Computed values

tetragonal YNbO4 in I41/a was studied in DFT (r2SCAN), where its electronic part of the relative permittivity (εel) equals 4.42, its lattice contribution to the static dielectric constant equals 14.2, its optical index n equals 2.10, its birefringence equals 0.065, its R (below Eg) equals 0.126 and its optical polarizability equals 9.43 Å³ per formula unit.
Ag2Mn3V3O12 in C2/c, #15 was studied in hybrid DFT (HSE06), where its electronic part of the relative permittivity (εel) equals 5.05, its optical index n equals 2.25, its birefringence equals 0.146, its R (below Eg) equals 0.148 and its optical polarizability equals 33.9 Å³ per formula unit.